Computed values

GGA-PBE predicts that orthorhombic ZrVSi2 [Pmmm] has a mass per unit volume of 5.282 g/cc, a mean nearest-neighbor separation of 2.653 Å, a lattice constant a of 3.632 Å, a cell parameter along the b axis of 3.868 Å, a lattice constant c of 4.439 Å and a mean bond length between the V site and its 12 nearest neighbours of 2.821 Å.
GGA-PBEsol predicts that GeZrSi2O8 [I-4m2] has a mass per unit volume of 4.713 g/cc, a mean nearest-neighbor separation of 1.702 Å, a lattice constant a of 6.394 Å, a lattice constant c of 6.000 Å and a mean bond length between the Ge site and its 8 nearest neighbours of 2.111 Å.
GGA-PBE gives SrAl2ZrO6 [Imm2] a mass per unit volume of 5.120 g/cc, a mean nearest-neighbor separation of 1.977 Å, a lattice constant a of 5.378 Å, a cell parameter along the b axis of 7.524 Å, a lattice constant c of 5.272 Å and a mean bond length between the Zr site and its 5 nearest neighbours of 2.131 Å.
DFT-LDA gives tetragonal Pb2InPO6 [P4/mmm] a mass per unit volume of 9.036 g/cc, a mean nearest-neighbor separation of 2.010 Å, a lattice constant a of 3.993 Å, a lattice constant c of 7.562 Å and a mean bond length between the P site and its 6 nearest neighbours of 1.848 Å.
Experiment gives ZnGa2S4 (phase not stated) a density of 3.8 g/cm³ (defect chalcopyrite structure uncertain). GGA-PBE gives defect stannite ZnGa2S4 a mass per unit volume of 3.653 g/cc and a mean nearest-neighbor separation of 2.336 Å.
r²SCAN gives monoclinic Y2In3AlN6 [Cm] a mass per unit volume of 6.819 g/cc, a mean nearest-neighbor separation of 2.182 Å, a lattice constant a of 14.04 Å, a cell parameter along the b axis of 3.347 Å, a lattice constant c of 6.761 Å and a conventional unit cell angle β of 104.0 °.
Experiment gives Na2GeO3 (orthorhombic, Cmc21) at ambient pressure a density of 3.31 g/cm³. r²SCAN predicts that Na2GeO3 [Cmc21] (at 20 GPa) has a mass per unit volume of 4.693 g/cc, a mean nearest-neighbor separation of 1.878 Å, a smallest first-neighbour distance of germanium of 1.719 Å, a longest center-to-vertex distance in the Ge coordination polyhedron of 1.847 Å and a relative change in volume ΔV/V_0 of -28.29 %.
Measurements on GaLuO3 (phase not stated) find a density of 8.8 g/cm³. GGA-PBE gives rhombohedral GaLuO3 [R-3] a mass per unit volume of 8.248 g/cc, a mean nearest-neighbor separation of 2.022 Å, a lattice constant a of 5.343 Å, a lattice constant c of 14.30 Å and a mean bond length between the Lu site and its 6 nearest neighbours of 2.227 Å.
GGA-PBE predicts that tetragonal Pb2RuSnO6 [P4/mmm] has a mass per unit volume of 9.081 g/cc, a mean nearest-neighbor separation of 2.178 Å, a lattice constant a of 4.023 Å, a lattice constant c of 8.251 Å and a mean bond length between the Pb site and its 12 nearest neighbours of 2.869 Å.
As measured, NiFe (tetrataenite, P4/mmm) has a density of 8.28 g/cm³. GGA-PBEsol gives cubic NiFe [Pm-3m] a mass per unit volume of 8.596 g/cc, a mean nearest-neighbor separation of 2.431 Å, a lattice constant a of 2.807 Å and a mean bond length between the Fe site and its 8 nearest neighbours of 2.431 Å.
r²SCAN gives orthorhombic TaTi2Al6 [C222] a mass per unit volume of 4.873 g/cc, a mean nearest-neighbor separation of 2.707 Å, a lattice constant a of 5.025 Å, a cell parameter along the b axis of 8.541 Å, a lattice constant c of 6.965 Å and a mean bond length between the Ta site and its 10 nearest neighbours of 2.808 Å.
In the lab, Ge (Ia-3) shows a density of 5846 kg/m³, or 5.846 g/cm³ (δ, cubic, metastable, decompressed from high pressure) and a = 6.932 Å (BC8, 298 K, metastable, recovered from high pressure, powder X-ray diffraction). GGA-PBEsol predicts that Ge [Ia-3] has a mass per unit volume of 5.778 g/cc, a mean nearest-neighbor separation of 2.453 Å, a lattice constant a of 6.938 Å and a minimum distance from Ge to any other atom of 2.453 Å.
In the lab, LaFeO3 (orthorhombic perovskite, Pbnm, Pnma) shows a density of 6.705 g/cm³ (powder, XRD Rietveld refinement). GGA-PBE gives rhombohedral LaFeO3 a mass per unit volume of 6.853 g/cc, a mean nearest-neighbor separation of 2.067 Å, a lattice constant a of 5.535 Å, a lattice constant c of 13.30 Å and a mean bond length between the Fe site and its 6 nearest neighbours of 1.969 Å.
GGA-PBEsol predicts that Sc2InAl2N5 [R3m] (R3m order with 25% unlike pairs) has a mass per unit volume of 5.286 g/cc and a mean nearest-neighbor separation of 2.147 Å.
DFT-LDA gives trigonal GeTi2C2Sn [P3m1] a mass per unit volume of 5.395 g/cc, a mean nearest-neighbor separation of 2.102 Å, a lattice constant a of 3.352 Å, a lattice constant c of 9.839 Å and an average distance from the Ti site to its first coordination shell of 1.997 Å.
In the lab, unstrained Co (α, fcc, Fm-3m) shows a density of 8.7 g/cm³ (high-temperature phase). GGA-PBE gives Co [Fm-3m] (-1.2% biaxial strain in the (001) plane) a mass per unit volume of 9.002 g/cc, a mean nearest-neighbor separation of 2.465 Å, a smallest first-neighbour distance of cobalt of 2.465 Å, a longest center-to-vertex distance in the Co coordination polyhedron of 2.498 Å and an ε_zz (z normal to the (001) plane) of 1.418 %.